First-principles data

| formula | system | method | remark | shortest interfacial O–Ir bond, adsorbate O to surface Ir [Å] | maximum O–H bond distance in the adsorbate [Å] | intra-adsorbate O–O bond length [Å] |
|---|---|---|---|---|---|---|
| H2O2 adsorbed on Ir(111) precovered with 7.8 Cl per nm² | 1.03 nm² cell | rev-vdW-DF2 | the layer rearranges into a higher form than its reference, and a lower one may exist; the search may have missed a lower arrangement of the layer | 2.15 | 1.02 | 1.46 |